Simulation summary

[rev-vdW-DF2] CH3N(C)CH2CN(CH)CH3 adsorbed on Ni(111) (remark: this method missed its lab check): formation energy (gas-phase references: CH₄, NH₃, H₂) = 6.76 eV
[RPBE//rev-vdW-DF2] CH adsorbed on Mo(110), A = 1.12 nm²: mean energy of formation per adsorbate from CH₄(g) and H₂(g) at 0.9 per nm² = 0.54 eV, mean energy of formation per adsorbate from CH₄(g) and H₂(g) at 3.6 per nm² = 0.48 eV, mean energy of formation per adsorbate from CH₄(g) and H₂(g) at 5.3 per nm² = 0.69 eV, mean energy of formation per adsorbate from CH₄(g) and H₂(g) at 7.1 per nm² = 0.79 eV, mean energy of formation per adsorbate from CH₄(g) and H₂(g) at 8.9 per nm² = 0.96 eV, mean energy of formation per adsorbate from CH₄(g) and H₂(g) at 10.7 per nm² = 1.11 eV
[optB88-vdW//rev-vdW-DF2] reaction 31 Ni(CH2CHCH2)Cp(g) + 6 Si2Cl6(g) + 18 H2(g) → Ni31Si12(s) + 31 CpH(g) + 31 CH2CCH2(g) + 36 HCl(g) (remark: this method missed its lab check, putting depositions too far uphill): electronic energy of reaction = 34.50 eV, thermodynamic driving force as ΔG of reaction at 200 °C, each gas at 1 bar = -1.86 eV, thermodynamic driving force as ΔG of reaction at 300 °C, each gas at 1 bar = -8.83 eV, thermodynamic driving force as ΔG of reaction at 400 °C, each gas at 1 bar = -15.64 eV
[r2SCAN+rVV10//rev-vdW-DF2] elementary step CCHCCHCHO* + O* → CCHCCHCO* + OH* on Ru(0001) (remark: the same calculation in rev-vdW-DF2 missed its lab check): activation energy E_a (reference: reactants adsorbed separately) = 1.64 eV
[HSE06 on r2SCAN geometries] amorphous InGaZnO4, O atom (bonded to 1 In, 1 Ga and 2 Zn; 2.60 Å from the defect) at interstitial H (charge -1; as H on metal; nearest metals Ga at 1.6 Å, In at 2.5 Å, In at 2.8 Å, In at 3.1 Å and Ga at 3.2 Å) (remark: such values missed their lab check; a learned potential made the glass; usually not the lowest form at this charge; the sign means little, as η is near 1): ¹⁷O quadrupole coupling C_Q (eQV_zz/h) = -2.01 MHz
[RPBE ΔSCF on r2SCAN+rVV10 geometries] bare Rh(111), surface Rh atom (bonded to 9 Rh, and to O and Ru of the adsorbate; 0.1 Å above the adsorbate-free surface's top heavy atom) beside reacted RuO4 (split into O3Ru (on Rh) and O (on Rh)), coverage 1.01 per nm² (remark: its lab check passed, but had no case like this; other products may be lower): binding energy E_b of the rhodium 3d5/2 level with respect to the Fermi energy after calibration to one experimental line = 307.19 eV, ΔBE(Rh 3d5/2) vs. the substrate peak = -0.03 eV
[PBE0-D3(BJ)/SMD//B3LYP-D4] the aqueous cleavage of the Si-Si bond of SiH(SiH3)(OH)-SiH3 (a cluster model of silicon) by F⁻, 3 further explicit waters, etchant at 1 mol/L, associative path (remark: this method missed its lab check; rough, as its top isn't a saddle): Gibbs energy of activation at 25 °C taken as the largest increase from the reactants or any preceding minimum = 62.7 kJ/mol, lg(k/s⁻¹) per bond from Eyring theory at 25 °C and c(etchant) = 1 mol/L = 1.8
[HSE06 ΔSCF on r2SCAN+rVV10 geometries] α-quartz SiO₂(0001) surface at a geminal hydroxyl coverage of 9.7 nm⁻², In atom (bonded to 3 C, and to O of the surface) of intact adsorbed InMe3, surface coverage 0.70 nm⁻² (remark: its lab check passed, but had no case like this; its calibration, in a metal, may not carry over): In 3d5/2 binding energy (referenced to the vacuum level of the adsorbate-free surface, calibrated to one measured line) = 449.47 eV
[a collision-limit estimate on CCSD(T)//PBE0-D3(BJ)] the gas-phase reaction TeCl(SMe) → TeCl + SMe (remark: not checked against measurements; spin-orbit coupling is treated only roughly): log10 of the upper limit to the high-pressure-limit rate constant (s⁻¹) at 200 °C = -6.3, log10 of the upper limit to the high-pressure-limit rate constant (s⁻¹) at 300 °C = -2.2, log10 of the upper limit to the high-pressure-limit rate constant (s⁻¹) at 400 °C = 0.7
[r2SCAN+rVV10] otherwise hydrogen-covered silicon (001)-(2×1) surface with SB steps in the rebonded configuration, reaction GeH2(g) → GeH2* (addition to dangling bonds; the Ge atom bridges the two sites) at two neighbouring rebonded atoms at a step's foot (bare Si and bare Si), surface supercell of 4.73 nm² (remark: not checked against measurements; its electronic state is in doubt; one of the step's bonds has already formed): pre-reaction adsorption energy, negative when bound = -2.23 eV
[HSE06 on r2SCAN+rVV10 geometries] antipolar orthorhombic Pbca ZrO₂ with an indium cation fraction of 6.25% and a compensating oxygen-vacancy concentration of 1.56% of O sites, zero pressure, one Zr₃₀In₂O₆₃ SQS (remark: not checked against measurements): calculated electronic band gap (counting any defect levels) = 4.94 eV
[optB88-vdW//rev-vdW-DF2] Cl loss from adsorbed MoOCl to give MoO* and Cl* on β-Mo₂N(001) with Mo/N termination (remark: the same calculation in rev-vdW-DF2 missed its lab check; the saddle has no imaginary mode on a rigid slab): activation barrier relative to the adsorbed reactant = 1.05 eV
[DFT-r2SCAN] amorphous In-Zn oxide (In:Zn = 1:2), O atom (bonded to 1 In and 3 Zn at 1.97 to 2.07 Å), defect-free, quenched sample 2 (remark: such values missed their lab check; a learned potential made the glass): ¹⁷O quadrupole coupling C_Q (eQV_zz/h) = -1.20 MHz, η_Q = 0.47
[r2SCAN+rVV10] a-SiO₂ with OH:Si = 1:6 (Si₃₆O₇₅H₆ cell), reaction Si-O + HF → Si-F + H-O of one molecule with one Si-O bond, attack on the Si of an SiO4 unit at one 1.64 Å bond chosen for a low saddle point, leaving O shared by 2 Si with a bridging angle of 120° (remark: this method missed its lab check on reaction energies; the glass is a bond-switching model; counted from a lower form of the glass): ΔE_r with respect to the isolated gas molecule and the empty glass host (exothermic if < 0) = -0.69 eV
[RPBE ΔSCF on r2SCAN+rVV10 geometries] bare NiAl(110) surface, S atom (in OS; bonded to O, and to Ni and Al of the surface) of reacted SOCl2 (split into OS (on Al and Ni) and 2 × Cl (on Al and Ni)), surface coverage 1.08 nm⁻² (remark: its lab check passed, but had no case like this; other products may be lower): binding energy E_b of the sulfur 2p3/2 level with respect to the Fermi energy after calibration to one experimental line = 162.63 eV
[r2SCAN+rVV10] Cu(111) with a terrace I density of 1.1 per nm², etch step *CuI + *I → CuI2(g) (the Cu is an adatom, and takes I from the terrace), cell area 0.88 nm² (remark: the open-shell product is less sure): ZPVE correction to the reaction energy to the isolated products = -0.01 eV
[HSE06 on r2SCAN geometries] carbon-doped GaAs (F-43m) with a dopant concentration of 6.9×10²⁰ atoms/cm³ (3.12% of the gallium replaced), periodic neutral impurities, r2SCAN lattice of the undoped host, spin-orbit coupling neglected (remark: not checked against measurements; its carriers are neither clearly free nor bound): ΔE_V on doping (host-core aligned) = -0.026 eV, fraction of spectral weight preserved at the valence band edge = 97 %, C share of the VB edge = 0.6 %
[r2SCAN+rVV10] a 3-atom Ta cluster on TiN(111), with a full layer of NH in the places of the next N, lowest form found, including any reaction with the surface (remark: it reacts with the surface, and a lower structure may well be missing; an idealized termination): minimum Ta–Ta distance within the cluster = 2.76 Å, shortest adsorbate–H(surface) distance = 1.83 Å, net Bader charge of the cluster = 5.13 e, total Hirshfeld spin moment of the cluster = 0.8 μB, cluster/support interaction energy with the isolated cluster kept at its adsorbed geometry (positive for attraction) = 15.97 eV
[DFT-r2SCAN] amorphous phase of In-Ga-Zn-O with 1:3:2 cation stoichiometry, O atom (bonded to 1 In and 3 Zn; 3.47 Å from the defect) at interstitial H (charge -1; as a hydroxyl; nearest metals Ga at 2.4 Å, Zn at 2.5 Å, In at 3.1 Å, Ga at 3.4 Å and Zn at 3.7 Å) (remark: not checked against measurements; a learned potential made the glass; it may ionize in a larger cell; metals trap two of the electrons, and in HSE06 such forms are almost never as stable as charge +1; without the cell's charged background, about 0.2 eV higher per unit of positive charge; with the core hole its sign may differ): ΔE_B(O 1s, initial state) with respect to the pristine-film O average = -0.35 eV, O 1s binding energy shift in the initial-state approximation, relative to the same atom without the defect = -0.09 eV
[HSE06+rVV10 on r2SCAN+rVV10 geometries] Mn/GaS monolayer with one upper-face S monovacancy (one Mn atom, no substrate) (remark: not checked against measurements; leaving the opening costs more): cross-layer diffusion barrier from the global-minimum site = 2.28 eV
[DFT-r2SCAN] Ga₂O₃ in the amorphous phase, O atom (bonded to 3 Ga; 2.94 Å from the defect) at an O vacancy holding one H (charge +1; as H on metal; the missing O was bonded to 3 Ga; nearest metals Ga at 1.8 Å, Ga at 2.0 Å, Ga at 2.3 Å, Ga at 3.1 Å and Ga at 3.2 Å) (remark: not checked against measurements; a learned potential made the glass; without the cell's charged background, about 0.2 eV higher per unit of positive charge; with the core hole its sign may differ): ΔE_B(O 1s, initial state) with respect to the pristine-film O average = 0.12 eV, O 1s binding energy shift in the initial-state approximation, relative to the same atom without the defect = -0.30 eV
[TASK] an O vacancy with added 2 H near the interface of amorphous SiO2 on amorphous InGaZnO4, 0.7 Å into the amorphous InGaZnO4 from interface 2 (remark: one site in one model; the passivant doesn't stay bonded at the defect; includes a wider rearrangement of the stack; an unsure charge correction; its depth differs with its charge; the same calculation in HSE06 missed its lab check): E(+4/+2) − E_V, with E_V of amorphous InGaZnO₄ = 1.88 eV
[a mean-field microkinetic model on rev-vdW-DF2 (worse than guessing on published processes)] thermal ALD of RuAl on Al-terminated RuAl(100) from Ru(chd)(CO)3, then Al(CH3)2Cl, then H2, doses: 10 Pa for 2 s then 100 Pa for 10 s then 100 Pa for 10 s, with 5 s purges, chd: 1,3-cyclohexadiene (remark: this model missed its lab check; growth from the precursor alone may be false; the model has no sink for the precursor's carbon, so any that stays limits growth; no growth of RuAl, with solid Al2O3 favoured; that may be false, as this functional puts deposition too far uphill; not yet steady): net growth per cycle (GPC) of Al at 200 °C = 0.024 atoms/nm², net growth per cycle (GPC) of Ru at 200 °C = 0.00 atoms/nm²
[PBEsol on HSE06 geometries] Al-doped HfO2/SiO2 on Si(001), Si dangling bond (backed by three Si) (charge -1; 0.4 Å into the Si from the Si/SiO2 interface at the channel's lower face; nearest its centre are Si at 0.0 Å, Si at 2.3 Å and Si at 2.4 Å) in a stack (remark: atoms' shifts narrowly missed their lab check; one small model of the interface): initial-state O 1s binding energy shift due to the defect, for a single atom 3.4 Å from the defect centre = -0.21 eV, initial-state O 1s binding energy shift due to the defect, for a single atom 3.5 Å from the defect centre = -0.22 eV, initial-state contribution to the defect-induced Si 2p binding-energy shift ΔE_B, averaged over 2 atoms at a distance of 3.7 Å from the defect center = -0.36 eV, mean initial-state Si 2p core-electron binding energy shift (ΔCEBE) induced by the defect on 2 atoms lying 3.8 Å from its centre, the lower in value of 2 classes at that radius = -0.32 eV, initial-state Si 2p BE shift due to the defect for the atom with the higher of 2 distinct values 3.8 Å from its center = -0.13 eV, defect-induced initial-state Si 2p binding-energy shift for one atom 3.9 Å from the defect center (lower-valued of 2 site types at that distance) = -0.32 eV
[rev-vdW-DF2//r2SCAN+rVV10] bare IrO₂(110) surface, etch step HBr(g) → Br (on 1 Ir) + H (on 1 O) (HBr splitting its H-Br bond, starting over Ir and O), cell area 1.20 nm² (remark: not checked against measurements): energy change from the separated reactants to the product = -2.83 eV
[DFT-r2SCAN] O_i defect in amorphous In-Ga-Zn oxide, cation ratio In:Ga:Zn = 3:1:2, site relaxing to an O–O peroxide dimer in the 0 charge state, with neighbors Zn at 2.16 Å and In at 2.21 and 2.40 Å on one end, In at 2.12 and 2.25 Å on the other (remark: a learned potential made the glass; not checked against measurements, and a related check on crystals missed; a single hole may be bound too weakly; one site in one model; includes a lasting rearrangement of the glass): effective correlation energy U = 0.04 eV
[scalar-relativistic CCSD(T)] an isolated pair of neutral O and Y atoms, lowest electronic state found, head-on collision, by centre-of-mass energy (remark: not checked against measurements): turning-point distance for a collision energy of 1 eV = 1.328 Å, turning-point distance for a collision energy of 3 eV = 1.290 Å, turning-point distance for a collision energy of 10 eV = 1.193 Å, turning-point distance for a collision energy of 30 eV = 1.042 Å, turning-point distance for a collision energy of 100 eV = 0.840 Å, turning-point distance for a collision energy of 300 eV = 0.645 Å
[DD-r2SCAN] α-aluminum(III) oxide (space group R3̄c), Ir_Al, net spin moment: 2 μB for charge +2, 1 μB for charge +1 (remark: such values missed their lab check): vertical emission energy for radiative capture of an electron by the defect in charge state +2 = 7.12 eV, vertical excitation energy from the defect level to the CBM, initial charge state +1 = 9.27 eV, vertical luminescence energy for valence-band hole capture, initial defect charge +1 = 0.88 eV, vertical hole photoionization energy of the defect in charge state +2 = 3.03 eV
[r2SCAN+rVV10] a free-standing (110) film of 6 cation layers cut from tetragonal (P42/nmc) Hf0.5Zr0.5O2, indexed on a 3.6 × 3.6 × 5.2 Å cell, Hf and Zr in alternate planes, with 2 H2O taken up on each face per 26 Å² cell (remark: this method missed its lab check; it may have no barrier to the lower form; only metastable): E_surf (mean of both faces, relative to the crystal and free H2O at 0 K) = -0.24 J/m^2, energy of adsorption on the initially bare film, per H₂O (negative when energetically favoured) = -1.990 eV
[HSE06 (partly with r2SCAN force constants) + T-matrix and Boltzmann transport] C (space group Fd-3m), Nb on C's site, charge -1, 2 unpaired electrons, no free-carrier scattering, 1e20 defects/cm³ (remark: the same calculation in r2SCAN missed its lab check on dopants that give free carriers; leaves out scattering by the defect's spin or reorientation; from a small supercell, whose images affect the defect strongly): mean phonon scattering rate at 4 THz due solely to defect-induced IFC changes = 0.86 ns⁻¹, mean phonon scattering rate at 6 THz due solely to defect-induced IFC changes = 5.6 ns⁻¹, mean phonon scattering rate at 8 THz due solely to defect-induced IFC changes = 35 ns⁻¹, mean phonon scattering rate at 12 THz due solely to defect-induced IFC changes = 200 ns⁻¹, mean phonon scattering rate at 16 THz due solely to defect-induced IFC changes = 160 ns⁻¹, mean phonon scattering rate at 24 THz due solely to defect-induced IFC changes = 130 ns⁻¹
[DFT-PBEsol] polar orthorhombic (Pca21) ZrO₂ with Ca on 3.12% of the cation sites and compensating vacancies on 1.56% of the O sites, (001) epitaxial film, biaxial strain of -2%, alloy modelled by one Zr₃₁CaO₆₃ SQS, spatially uniform switching via a tetragonal structure (remark: not checked against measurements): energy barrier to polarisation reversal, ΔE_b = 32.8 meV per formula unit, energy difference between the reversed and initial states at fixed dopant positions = 16.7 meV per formula unit, spontaneous polarisation along c, taken as half the switched charge = 55.0 μC cm⁻²
[rev-vdW-DF2] SiCl₂N(C(CH₃)(NCH₃))(CH₃) adsorbed on the mixed Ni/Si-terminated NiSi(111) surface: d_min(N–Si), adsorbate N to surface Si = 1.78 Å, d_min(C–Si), adsorbate C to surface Si = 2.02 Å, d_min(Si–Ni), adsorbate Si to surface Ni = 2.23 Å, shortest bond from adsorbate Si to surface Si = 2.73 Å, longest carbon-nitrogen bond length in the adsorbate = 1.57 Å, r(C–C) within the adsorbate = 1.52 Å